{"formula": "Sc3Cu4Ge4", "sg": "Immm", "xc": "DFT-r2SCAN", "remark": "metallic, and in good metals electrons carry most of the heat", "electronic thermal conductivity from the Wiedemann–Franz law at 300 K [W/mK]": 37, "bulk/shear modulus ratio": 1.64, "vl [km s⁻¹]": 5.74, "shear wave velocity [km s⁻¹]": 3.33, "Debye-averaged speed of sound [km s⁻¹]": 3.69, "ΘD [K]": 439, "minimum lattice thermal conductivity [W/mK]": 1.1}
{"formula": "NdPdAs", "sg": "P63/mmc", "xc": "DFT-r2SCAN", "remark": "metallic, and in good metals electrons carry most of the heat", "electronic thermal conductivity from the Wiedemann–Franz law at 300 K [W/mK]": 8.2, "bulk/shear modulus ratio": 2.40, "vl [km s⁻¹]": 4.41, "shear wave velocity [km s⁻¹]": 2.28, "Debye-averaged speed of sound [km s⁻¹]": 2.56, "ΘD [K]": 274, "minimum lattice thermal conductivity [W/mK]": 0.65}
{"formula": "YMg2", "sg": "Fd-3m", "xc": "DFT-r2SCAN", "remark": "metallic, and in good metals electrons carry most of the heat", "electronic thermal conductivity from the Wiedemann–Franz law at 300 K [W/mK]": 20, "bulk/shear modulus ratio": 1.82, "vl [km s⁻¹]": 5.13, "shear wave velocity [km s⁻¹]": 2.89, "Debye-averaged speed of sound [km s⁻¹]": 3.21, "ΘD [K]": 322, "minimum lattice thermal conductivity [W/mK]": 0.69}
{"formula": "VCu2Zn3", "sg": "P4/mmm", "xc": "DFT-r2SCAN", "remark": "metallic, and in good metals electrons carry most of the heat", "electronic thermal conductivity from the Wiedemann–Franz law at 300 K [W/mK]": 66, "bulk/shear modulus ratio": 2.10, "vl [km s⁻¹]": 5.12, "shear wave velocity [km s⁻¹]": 2.77, "Debye-averaged speed of sound [km s⁻¹]": 3.09, "ΘD [K]": 392, "minimum lattice thermal conductivity [W/mK]": 1.1}
{"formula": "VNi2Al3", "sg": "P4/mmm", "xc": "DFT-r2SCAN", "remark": "metallic, and in good metals electrons carry most of the heat", "electronic thermal conductivity at 300 K from the Wiedemann–Franz law (PBEsol) [W/mK]": 46, "bulk/shear modulus ratio": 1.67, "vl [km s⁻¹]": 6.92, "shear wave velocity [km s⁻¹]": 3.99, "Debye-averaged speed of sound [km s⁻¹]": 4.43, "ΘD [K]": 565, "minimum lattice thermal conductivity [W/mK]": 1.5}
{"formula": "TiAu2Zn", "sg": "P4/mmm", "xc": "DFT-r2SCAN", "remark": "metallic, and in good metals electrons carry most of the heat", "electronic thermal conductivity at 300 K from the Wiedemann–Franz law (PBEsol) [W/mK]": 42, "bulk/shear modulus ratio": 3.02, "vl [km s⁻¹]": 3.98, "shear wave velocity [km s⁻¹]": 1.91, "Debye-averaged speed of sound [km s⁻¹]": 2.14, "ΘD [K]": 252, "minimum lattice thermal conductivity [W/mK]": 0.67}
{"formula": "CaMgPd", "sg": "Pnma", "xc": "DFT-r2SCAN", "remark": "metallic, and in good metals electrons carry most of the heat", "electronic thermal conductivity from the Wiedemann–Franz law at 300 K [W/mK]": 75, "bulk/shear modulus ratio": 2.37, "vl [km s⁻¹]": 4.50, "shear wave velocity [km s⁻¹]": 2.34, "Debye-averaged speed of sound [km s⁻¹]": 2.61, "ΘD [K]": 276, "minimum lattice thermal conductivity [W/mK]": 0.64}
{"formula": "DyPtAl", "sg": "Pnma", "xc": "DFT-r2SCAN", "remark": "metallic, and in good metals electrons carry most of the heat", "electronic thermal conductivity from the Wiedemann–Franz law at 300 K [W/mK]": 22, "bulk/shear modulus ratio": 3.10, "vl [km s⁻¹]": 4.02, "shear wave velocity [km s⁻¹]": 1.91, "Debye-averaged speed of sound [km s⁻¹]": 2.15, "ΘD [K]": 238, "minimum lattice thermal conductivity [W/mK]": 0.60}
{"formula": "Pd5AgS", "sg": "P4/mmm", "xc": "DFT-r2SCAN", "remark": "metallic, and in good metals electrons carry most of the heat", "electronic thermal conductivity from the Wiedemann–Franz law at 300 K [W/mK]": 38, "bulk/shear modulus ratio": 3.82, "vl [km s⁻¹]": 4.51, "shear wave velocity [km s⁻¹]": 1.99, "Debye-averaged speed of sound [km s⁻¹]": 2.24, "ΘD [K]": 268, "minimum lattice thermal conductivity [W/mK]": 0.76}
{"formula": "LaAu2Al3", "sg": "P6/mmm", "xc": "DFT-r2SCAN", "remark": "metallic, and in good metals electrons carry most of the heat", "electronic thermal conductivity from the Wiedemann–Franz law at 300 K [W/mK]": 64, "bulk/shear modulus ratio": 1.98, "vl [km s⁻¹]": 4.55, "shear wave velocity [km s⁻¹]": 2.50, "Debye-averaged speed of sound [km s⁻¹]": 2.79, "ΘD [K]": 307, "minimum lattice thermal conductivity [W/mK]": 0.73}
{"formula": "Li5In4", "sg": "P-3m1", "xc": "DFT-r2SCAN", "remark": "metallic, and in good metals electrons carry most of the heat", "electronic thermal conductivity from the Wiedemann–Franz law at 300 K [W/mK]": 54, "bulk/shear modulus ratio": 1.32, "vl [km s⁻¹]": 3.93, "shear wave velocity [km s⁻¹]": 2.41, "Debye-averaged speed of sound [km s⁻¹]": 2.66, "ΘD [K]": 296, "minimum lattice thermal conductivity [W/mK]": 0.68}
{"formula": "CaNi2GeAs", "sg": "I4mm", "xc": "DFT-r2SCAN", "remark": "metallic, and in good metals electrons carry most of the heat", "electronic thermal conductivity from the Wiedemann–Franz law at 300 K [W/mK]": 25, "bulk/shear modulus ratio": 2.12, "vl [km s⁻¹]": 5.07, "shear wave velocity [km s⁻¹]": 2.73, "Debye-averaged speed of sound [km s⁻¹]": 3.05, "ΘD [K]": 358, "minimum lattice thermal conductivity [W/mK]": 0.91}
{"formula": "BaRuIrAs2", "sg": "I-4m2", "xc": "DFT-r2SCAN", "remark": "metallic, and in good metals electrons carry most of the heat", "electronic thermal conductivity from the Wiedemann–Franz law at 300 K [W/mK]": 16, "bulk/shear modulus ratio": 1.99, "vl [km s⁻¹]": 4.13, "shear wave velocity [km s⁻¹]": 2.27, "Debye-averaged speed of sound [km s⁻¹]": 2.53, "ΘD [K]": 270, "minimum lattice thermal conductivity [W/mK]": 0.62}
{"formula": "CaNi2Si", "sg": "P63/mmc", "xc": "DFT-r2SCAN", "remark": "metallic, and in good metals electrons carry most of the heat", "electronic thermal conductivity from the Wiedemann–Franz law at 300 K [W/mK]": 62, "bulk/shear modulus ratio": 2.05, "vl [km s⁻¹]": 5.64, "shear wave velocity [km s⁻¹]": 3.06, "Debye-averaged speed of sound [km s⁻¹]": 3.42, "ΘD [K]": 398, "minimum lattice thermal conductivity [W/mK]": 1.0}
{"formula": "LiMgPdSn", "sg": "F-43m", "xc": "DFT-r2SCAN", "remark": "metallic, and in good metals electrons carry most of the heat", "electronic thermal conductivity from the Wiedemann–Franz law at 300 K [W/mK]": 89, "bulk/shear modulus ratio": 2.03, "vl [km s⁻¹]": 4.66, "shear wave velocity [km s⁻¹]": 2.54, "Debye-averaged speed of sound [km s⁻¹]": 2.83, "ΘD [K]": 329, "minimum lattice thermal conductivity [W/mK]": 0.82}
{"formula": "ScPd5Sb", "sg": "P4/mmm", "xc": "DFT-r2SCAN", "remark": "metallic, and in good metals electrons carry most of the heat", "electronic thermal conductivity from the Wiedemann–Franz law at 300 K [W/mK]": 46, "bulk/shear modulus ratio": 2.69, "vl [km s⁻¹]": 4.78, "shear wave velocity [km s⁻¹]": 2.39, "Debye-averaged speed of sound [km s⁻¹]": 2.68, "ΘD [K]": 309, "minimum lattice thermal conductivity [W/mK]": 0.80}